FeNbO<sub>3</sub>F (P2<sub>1</sub>/m) was studied in r2SCAN+U, where its elastic constant (C11) equals 179 GPa, its elastic constant (C12) equals 60.3 GPa, its elastic constant (C13) equals 74.5 GPa, its elastic constant (C22) equals 238 GPa, its elastic constant (C23) equals 101 GPa and its elastic constant (C33) equals 283 GPa.
Within r2SCAN meta-GGA, RhPdCu (P4/nmm) is found to have a states at the Fermi level of 1.06 per eV per atom.
Within r2SCAN meta-GGA, CoNi3Pd (P21/m) is found to have a mean Bader charge (Co) of 0.22 e, a mean Bader charge (Ni) of 0.02 e and a mean Bader charge (Pd) of -0.29 e.
Mg2IrZn3 (R-3m) was studied in r2SCAN meta-GGA, where its quadrupole coupling size (Zn) equals 31.9 MHz and its highest NQR line (Zn) equals 9.53 MHz.
C<sub>12</sub>H<sub>14</sub>I<sub>2</sub>N<sub>2</sub> (P2<sub>1</sub>/c) was studied in r2SCAN+rVV10, where its mean Bader basin volume (C) equals 10.3 Å³, its mean Bader basin volume (H) equals 5.9 Å³, its mean Bader basin volume (N) equals 11.0 Å³ and its mean Bader basin volume (I) equals 55.6 Å³.
Within r2SCAN meta-GGA, KY2NbO6 (C2/m) is found to have a nearest neighbours (Nb–O) of 1.84 Å, a nearest neighbours (Y–O) of 2.22 Å and a nearest neighbours (K–O) of 2.56 Å.
Within r2SCAN+rVV10, BaZrS<sub>3</sub> (C2/m) is found to have a distance to the next valence band of 0.03 eV.
Sc<sub>2</sub>Se (Cmcm) was studied in r2SCAN meta-GGA, where its mean Bader charge (Sc) equals 0.75 e and its mean Bader charge (Se) equals -1.50 e.
Within r2SCAN+rVV10, La<sub>2</sub>Y<sub>2</sub>CBi<sub>2</sub> (I4/mmm) is found to have a unscreened plasma energy of free electrons of 2.67 eV, a least unscreened plasma energy over polarisations of 2.41 eV, a lowest plasmon of 11.18 eV, a sunlight absorbed by an opaque piece of 60 %, a daylight through a 10 nm film of 40 % and a width of hyperbolic range of 0.00 eV.
Within r2SCAN meta-GGA, K<sub>2</sub>Pt(CN)<sub>6</sub> (P-31m) is found to have an electron mass (in the ab plane) of 17 m_e and an electron mass (along c) of 5.2 m_e.
Within r2SCAN meta-GGA, CaGa<sub>2</sub>Al<sub>4</sub> (Cmmm) is found to have a colour CIELAB (L*) of 85, a colour CIELAB (a*) of 0.00, a colour CIELAB (b*) of -5 and a colour CIELAB (C*) of 5.
Within r2SCAN meta-GGA, Mg<sub>6</sub>PtAg<sub>5</sub> (Cmmm) is found to have a plasma frequency of 7.25 eV, a rms Fermi velocity of 11.2 ×10⁵ m/s, a resistivity times mean free path of 10.9 ×10⁻¹⁶ Ω m², a lowest plasma frequency of 6.95 eV, a highest plasma frequency of 7.52 eV and a resistivity times mean free path along best axis of 10.1 ×10⁻¹⁶ Ω m².
Within r2SCAN meta-GGA, Sm4N2S3 (C2/m) is found to have a bulk over shear modulus of 1.86, a longitudinal sound speed of 4.82 km/s, a transverse sound speed of 2.70 km/s, a mean sound speed of 3.00 km/s, a Debye temperature of 315 K and a minimum lattice thermal conductivity of 0.71 W/(m K).
Within r2SCAN meta-GGA, Ag<sub>2</sub>Au<sub>9</sub>Al<sub>4</sub> (P-3m1) is found to have a states at the Fermi level per eV per atom of its element (Ag 4d) of 0.048, a states at the Fermi level per eV per atom of its element (Au 5d) of 0.077 and a states at the Fermi level per eV per atom of its element (Al 3p) of 0.39.
KTlUO<sub>4</sub> (I4mm) was studied in r2SCAN meta-GGA, where its hole mass (in the ab plane) equals 5.0 m_e and its hole mass (along c) equals 1.3 m_e.
Within r2SCAN meta-GGA, K<sub>2</sub>Cu<sub>2</sub>GeS<sub>4</sub> (P2/c) is found to have a bulk over shear modulus of 2.10, a longitudinal sound speed of 4.18 km/s, a transverse sound speed of 2.26 km/s, a mean sound speed of 2.52 km/s, a Debye temperature of 270 K and a minimum lattice thermal conductivity of 0.63 W/(m K).
Within r2SCAN meta-GGA, SrMnGa<sub>3</sub> (I-4m2) is found to have a nearest neighbours (Ga–Ga) of 2.58 Å, a nearest neighbours (Mn–Ga) of 2.62 Å and a nearest neighbours (Sr–Ga) of 3.31 Å.
Within r2SCAN+rVV10, BaLaAuTeSe<sub>2</sub> (Cmcm) is found to have a volume of 30.8 Å³ per atom.
Sc<sub>3</sub>PdZn<sub>2</sub> (P-3m1) was studied in r2SCAN meta-GGA, where its nearest neighbours (Sc–Zn) equals 2.85 Å and its nearest neighbours (Sc–Pd) equals 2.86 Å.
Within HSE06 hybrid DFT, Ruddlesden–Popper Li<sub>2</sub>SrNb<sub>2</sub>O<sub>7</sub> (Cmcm) is found to have a calculated least direct gap of 3.18 eV and a calculated band gap with spin-orbit coupling of 3.18 eV.
Within r2SCAN meta-GGA, Hf<sub>4</sub>Rh<sub>5</sub>Ir (C2/m) is found to have a calculated band gap with spin-orbit coupling of 0.00 eV.
BaFe<sub>4</sub>Sb<sub>2</sub>O<sub>12</sub> (I4/m) was studied in r2SCAN+U, where its electron density of states mass equals 9.9 m_e, its effective density of conduction states at 300 K equals 7.8e+20 per cm³, its distance to the next conduction band of its spin equals 0.03 eV, its hole mass equals 5.6 m_e, its hole density of states mass equals 5.0 m_e and its effective density of valence states at 300 K equals 2.8e+20 per cm³.
C<sub>11</sub>H<sub>9</sub>ClN<sub>2</sub>O<sub>2</sub> (P-1) was studied in r2SCAN+rVV10, where its electrons per atom (filled shells, N 2p) equals 3.6, its band centre from the valence band top (filled shells, N 2p) equals -4.56 eV, its electrons per atom (filled shells, Cl 3p) equals 5.1 and its band centre from the valence band top (filled shells, Cl 3p) equals -3.25 eV.
TcO3F (P21/c) was studied in r2SCAN+rVV10, where its gap slope with pressure equals -27.2 meV/GPa, its calculated gap slope with log volume equals 0.66 eV, its calculated least direct gap slope with log volume equals 0.88 eV and its hydrostatic bulk modulus equals 24.3 GPa.
ScMgNi (I4mm) was studied in r2SCAN meta-GGA, where its plasma frequency equals 4.70 eV, its rms Fermi velocity equals 5.20 ×10⁵ m/s, its resistivity times mean free path equals 12.6 ×10⁻¹⁶ Ω m², its lowest plasma frequency equals 4.51 eV, its highest plasma frequency equals 5.05 eV and its resistivity times mean free path along best axis equals 9.91 ×10⁻¹⁶ Ω m².
B2 ScAg was studied in r2SCAN meta-GGA, where its wavelength (dip in reflectance) equals 540 nm and its reflectance (dip in reflectance) equals 31 %.
Hf<sub>6</sub>CuAs<sub>2</sub> (P-62m) was studied in r2SCAN meta-GGA, where its nearest neighbours (Hf–Cu) equals 2.58 Å and its nearest neighbours (Hf–As) equals 2.81 Å.
Within r2SCAN meta-GGA, MgCoNi<sub>2</sub>C (P4/mmm) is found to have a volume of 10.9 Å³ per atom.
Within r2SCAN meta-GGA, Ba(BrO3)2 (C2/c) is found to have an electrons per atom (filled shells, Ba 5p) of 6.0, a band centre from the valence band top (filled shells, Ba 5p) of -9.70 eV, an electrons per atom (filled shells, Br 4p) of 2.4, a band centre from the valence band top (filled shells, Br 4p) of -5.58 eV, an electrons per atom (filled shells, O 2p) of 4.8 and a band centre from the valence band top (filled shells, O 2p) of -1.84 eV.
Within r2SCAN meta-GGA, UIrSi3 (I4mm) is found to have a reflectance (450 nm) of 50 %, a reflectance (550 nm) of 50 %, a reflectance (633 nm) of 50 % and a reflectance (650 nm) of 51 %.
Within r2SCAN with spin–orbit coupling, C<sub>24</sub>H<sub>34</sub>O<sub>6</sub> (C2) is found to have a valence spin splitting of 0.00 meV and a conduction spin splitting of 0.00 meV.
Within r2SCAN+U, V4OF11 (P1) is found to have an electron mass (at 4° from c) of 7.7 m_e, an electron mass (at 8° from [110]) of 16 m_e and an electron mass (at 4° from [1−10]) of 46 m_e.